When perovskite-phase SrZrO$_{3}$ with 2 nitrogen substituted for oxygen and 1 oxygen vacancy for every 8 formula units (most stable configuration found, fully relaxed, P1 symmetry, pseudocubic a ≤ b ≤ c) is calculated with DFT-LDA (remark: not checked against measurements; the cell is polar, so this may be a frozen ferroelectric's response; includes local shifts around the defects), the ionic polarization from formal charges is 4.5 μC/cm².
We ran HSE06 (partly with r²SCAN force constants) + T-matrix on an As-on-Al substitution (AsAl) in corundum (Al$_{2}$O$_{3}$) (charge state -2, As relaxed off-center) (remark: not checked against measurements; the defect's scattering is probably a little low; a charged defect's resonance can depend on the cell's size) and found that its lowest resonant phonon-scattering frequency (sharp or broad, from the scattering phase shifts) is 3.6 THz.
We ran r²SCAN on polar orthorhombic (Pca21) Hf$_{0.5}$Zr$_{0.5}$O$_{2}$ with Sr on 3.12% of the cation sites and compensating vacancies on 1.56% of the O sites (epitaxially strained to the (111) plane of the polar phase at +1% biaxial strain, in its own lowest-energy orientation, single Zr$_{16}$Hf$_{15}$SrO$_{63}$ SQS) (remark: not checked against measurements) and found that its energy relative to the polar Pca21 film is 0.0 meV per formula unit.
When a Ga atom (bonded to 5 O; 3.31 Å from the defect) at interstitial H (charge -1; as H on metal; nearest metals Ga at 1.6 Å, Zn at 1.8 Å, Ga at 3.1 Å, In at 3.2 Å and Ga at 3.3 Å) in amorphous In-Ga-Zn oxide (In:Ga:Zn = 1:3:2) is calculated with r²SCAN (remark: such values missed their lab check; a learned potential made the glass; usually not the lowest form at this charge), the quadrupole coupling C_Q of ⁷¹Ga is 15.5 MHz and the field-gradient asymmetry η is 0.82.
We ran rev-vdW-DF2 on the reaction SiH3N(CH3)2* → N(CH3)2* + SiH3* on Co/Si-terminated CoSi(100) precovered with 1.9 (EtCp) per nm² (slab area 1.56 × 10⁻¹⁴ cm² per cell) (remark: this method missed its lab check on clean surfaces' barriers; an adsorbed state may be short-lived; it may split as it lands; only an estimate, as no saddle converged) and found that its activation barrier from the adsorbed reactant is 0.83 eV.
We ran LAK on r²SCAN geometries on an O atom (bonded to 3 In and 1 Zn; 3.09 Å from the defect) at interstitial H (charge -1; as H on metal; nearest metals Zn at 1.6 Å, Zn at 1.8 Å, Zn at 3.0 Å, Zn at 3.6 Å and Ga at 3.7 Å) in amorphous In-Ga-Zn-O (In:Ga:Zn = 3:1:2) (remark: such values missed their lab check; a learned potential made the glass; usually not the lowest form at this charge; includes a lasting rearrangement of the glass) and found that its quadrupole coupling C_Q of ¹⁷O is -2.07 MHz.
When a shorted capacitor of tetragonal (P4mm) PbTiO3 (001) between Ni-ended NiAl(001) electrodes (16 cation planes thick, ending in TiO2 below and PbO above, CsCl-type NiAl strained to fit the film, abrupt single-domain model) is calculated with r²SCAN+rVV10 (remark: not checked against measurements), the lower principal strain of the electrode to fit the film (positive if tensile) is -4.0 % and the higher principal strain of the electrode to fit the film (positive if tensile) is -4.0 %.
We ran RPBE + harmonic transition-state theory on rescaled r²SCAN geometries and vibrations on C diffusing interstitially in Ta (P4$_{2}$/mnm) (approximately isotropic, value for the fastest direction, CH$_{4}$ and H$_{2}$ at 1 bar each, hypothetical dilute solid solution with no compound phases) (remark: the same calculation in r2SCAN missed its lab check on diffusivities; beyond the dilute limit, so only a formal value) and found that its log10 of the permeability in atoms/(m s) (100 °C) is 10.2, its log10 of the permeability in atoms/(m s) (400 °C) is 18.0 and its log10 of the permeability in atoms/(m s) (800 °C) is 21.8.
When in-diffusion of N at Si/Ti-terminated C54-TiSi$_{2}$(131) (axes a < b < c, the most weakly bound atom of an adsorbed layer of 5.4 N atoms/nm² (4 per cell), with the others left on the surface, from its most stable site up to 2.15 Å deep to that 2.15 to 4.3 Å deep) is calculated with r²SCAN+rVV10 + harmonic transition-state theory on rescaled rev-vdW-DF2 geometries and vibrations (remark: not checked against measurements; metastable, as a structure with a displaced host atom lies lower), the log10 of the rate constant in s⁻¹ (200 °C) is -9.9, the log10 of the rate constant in s⁻¹ (300 °C) is -5.9 and the log10 of the rate constant in s⁻¹ (400 °C) is -3.1.
We ran r²SCAN on N on Ge's site next to interstitial O in diamond-cubic Ge (Fd-3m) (at the measured lattice, charge 0, C1 symmetry, atom: the defect's O, with 2 Ge as neighbours) (remark: the cell may be too small) and found that its on-site force constant (stiffest axis, with all other atoms held) is 37.4 eV/Å², its on-site force constant (middle axis, with all other atoms held) is 7.17 eV/Å² and its on-site force constant (softest axis, with all other atoms held) is 1.03 eV/Å².
We ran GGA-PBEsol on the band of the C-C stretch of CH bonded to two C and Co (mixed with the bend of CH bonded to two C and Co; the higher in wavenumber of 2 such; 2 modes per cell) at the reacting site after the step CoCp(CO)2 → Co(C5H5)(CO)* + CO* on bare (111)-oriented Ir (computational cell 1.0 nm² in area) (remark: not checked against measurements; the product may have lower forms) and found that its infrared intensity (per cell, field normal to the surface) is 0.3 km/mol.
When the surface reaction NbBr$_{5}$_ad → NbBr$_{4}$_ad + Br_ad on Si-terminated NbSi$_{2}$(10$\bar{1}$2) in the presence of 9.8 coadsorbed H per nm² (slab area 1.53 × 10⁻¹⁴ cm² per cell) is calculated with harmonic transition-state theory on rev-vdW-DF2 (remark: this method missed its lab check on clean surfaces' barriers; the surface itself rearranges; the layer rearranges into a higher form than its reference, and a lower one may exist; it may split as it lands; may be too fast, as any rise to the separated fragments isn't counted), the log10 of the forward rate constant in s⁻¹ (200 °C) is 11.5, the log10 of the forward rate constant in s⁻¹ (300 °C) is 11.7 and the log10 of the forward rate constant in s⁻¹ (400 °C) is 11.9.
When a N–Ta defect pair (NO–TaHf) in baddeleyite-type HfO$_{2}$ (charge +1, spin 1/2, on the O site with 3 Hf at a mean 2.08 Å, about C1 symmetry, nucleus: O with 1 Ta at 2.17 Å and 3 Hf at 2.18 to 2.29 Å, 2.85 Å from the atom with the most spin) is calculated with HSE (remark: this charge is never the stable one), the net p spin on the atom (in its PAW sphere) is 0.017 electrons.
We ran DD-PBE0 on HSE06 geometries on a P–Zr defect pair (PSi–ZrSi) in α-quartz SiO$_{2}$ (P3$_{2}$21) (charge 0, spin 1/2, about C1 symmetry, nucleus: O with 1 Si at 1.63 Å and 1 P at 1.64 Å, 1.64 Å from the atom with the most spin) (remark: this charge is never the stable one) and found that its isotropic ¹⁷O hyperfine coupling a is -168 MHz, its axial ¹⁷O hyperfine coupling b (A∥ = a + 2b) is -22.3 MHz, its quadrupole coupling eQVzz/h of ¹⁷O is -6.52 MHz and its net spin on the atom (in its Voronoi cell) is 0.142 electrons.
When a C atom (bonded to H and 2 C, and to 2 Mo of the surface) of intact adsorbed Mo(C6H6)2 on bare Mo(110) (coverage 0.89 per nm²) is calculated with RPBE ΔSCF on r²SCAN+rVV10 geometries (remark: its lab check passed, but had no case like this; partly dissociated, with a bond stretched by over 18%), the core-level C 1s binding energy (from the Fermi level, calibrated to one measured line) is 284.55 eV.
We ran r²SCAN+rVV10 on antipolar orthorhombic (Pbca) Hf$_{0.75}$Zr$_{0.25}$O$_{2}$ doped with 6.25 cat.% Al, charge-compensated by oxygen vacancies on 1.56% of the O sites (zero pressure, one Hf$_{23}$Zr$_{7}$Al$_{2}$O$_{63}$ SQS) (remark: not checked against measurements) and found that its energy relative to the polar Pca21 phase is -3.3 meV per formula unit.
We ran one-shot HSE06 on r²SCAN+rVV10 orbitals and geometries on a free-standing (-111) film of 6 cation layers cut from monoclinic (P21/c) HfO2 (bare, doped with 1 Mg for Hf and 1 O vacancy per 44 Å² cell, dopants in the second cation layer) (remark: the same calculation in r2SCAN+rVV10 missed its lab check; includes a move of the O vacancy to the surface) and found that its segregation energy from the film's middle (negative if favorable) is -0.653 eV per Mg.
When a Sc-on-Ti substitution (ScTi) in anatase TiO$_{2}$ (atoms exchanged with reservoirs of the pure elements) is calculated with HSE (remark: a hybrid suits this metal reservoir poorly; not checked against measurements), the formation energy with Fermi level at valence band top (charge +1) is 0.57 eV.
We ran ωB97M-V//ωB97X-D3(BJ) on the gas-phase dissociative ionization e⁻ + SiH3(NMe2) → SiH3 + NMe2⁺ (rearranged) + 2 e⁻ (remark: not checked against measurements) and found that its thermochemical threshold energy at 0 K is 9.59 eV.
When the reaction Hf(C2H5)4* → Hf vacancy + Hf(C2H5)4(g) at a top Hf atom (originally bonded to 6 F; already out on the surface, 6.3 Å from its lattice site) on fluorinated m-HfO$_{2}$($\bar{1}$11) with 18.3 F/nm² (1.31 nm² supercell with the surface rebuilt) is calculated with HSE06-D3(BJ)//r²SCAN+rVV10 (remark: not checked against measurements; includes a rearrangement of the surface; the surface has many rebuilt forms, and lower ones may exist; the surface is metastable, as it has a lower form), the desorption energy of the etch product is 2.08 eV.
When the reaction Al(N(CH3)2)2* + CuCl* → Al(N(CH3)2)2Cl* + Cu* on Al/Cu-terminated η2-CuAl(001) (axes b < c < a) is calculated with harmonic transition-state theory on optB88-vdW//rev-vdW-DF2 (remark: the same calculation in rev-vdW-DF2 missed its lab check on barriers), the log10 of the forward rate constant in s⁻¹ (200 °C, per site at unit coverages) is 1.7, the log10 of the forward rate constant in s⁻¹ (300 °C, per site at unit coverages) is 3.6, the log10 of the forward rate constant in s⁻¹ (400 °C, per site at unit coverages) is 5.0 and the log10 of the backward rate constant in s⁻¹ (300 °C, per site at unit coverages) is 3.3.
When the gas-phase conversion of Ir(NH$_{2}$)F$_{5}$ to Ir(NH$_{2}$)$_{2}$F$_{4}$ via protonolysis by NH$_{3}$ with release of HF is calculated with ωB97M-V on a saddle from the learned potential OrbMol-v2 (remark: not checked against measurements; DFT didn't confirm this saddle; strong spin-orbit coupling is left out), the transition-state electronic energy relative to the separated reactants (quartet path, step 1 of 2) is 69.9 kJ/mol and the transition-state electronic energy relative to the separated reactants (quartet path, step 2 of 2) is -20.8 kJ/mol.
We ran r²SCAN on Ge on Y's site next to Hf on Y's site in cubic Y2O3 (Ia-3) (charge -2, on the Y site with 6 O at 2.28 Å and the Y site with 6 O at 2.25 to 2.33 Å) (remark: such values missed their lab check) and found that its initial-state O 1s binding-energy shift from the perfect crystal (one atom 1.5 Å from the defect's centre) is -0.86 eV, its initial-state O 1s binding-energy shift from the perfect crystal (one atom 1.9 Å from the defect's centre) is -0.63 eV, its initial-state O 1s binding-energy shift from the perfect crystal (mean over 3 atoms 2.9 Å from the defect's centre) is -0.19 eV, its initial-state O 1s binding-energy shift from the perfect crystal (one atom 3.4 Å from the defect's centre) is -1.03 eV, its initial-state O 1s binding-energy shift from the perfect crystal (one atom 3.7 Å from the defect's centre) is -0.34 eV and its initial-state O 1s binding-energy shift from the perfect crystal (one atom 3.8 Å from the defect's centre) is -0.28 eV.
When a (111) superlattice of perovskite BaTiO3 and BaZrO3 (3 and 1 cation planes in turn, stress-free, space group Cm, pseudocubic axes a ≤ b ≤ c) is calculated with DFT-LDA (remark: not checked against measurements; functionals give different space groups; the cell is polar, so this may be a frozen ferroelectric's response), the ionic polarization from formal charges is 8.6 μC/cm².